Calculated properties

Formula, Symmetry, Method, Bulk modulus B0 [GPa], observed
HfV4, "C2/m, #12", GGA-PBEsol, 161, -
BaZnAl3, I4mm, MACE-MPA-0 (machine-learned potential), 53, -
Mo3Pb, "Pm-3n, #223", PET-OMAD-S (machine-learned potential), 217, -
Br3ClCsGeRb, "I4mm, #107", GGA-PBEsol, 18, -
CInOY, "R-3m, #166", MACE-MPA-0 (machine-learned potential), 124, -
ZnCdSi2P3As, P1, HSE, 83, -
aluminum phosphate, "I-4, #82", MACE-MPA-0 (machine-learned potential), 23, "AlPO4 (berlinite, P3121): bulk modulus = 36 GPa (single crystal, isothermal, K' assumed 4, diamond anvil cell XRD)"
Ir2RuSi2, "P-3m1, #164", HSE, 264, -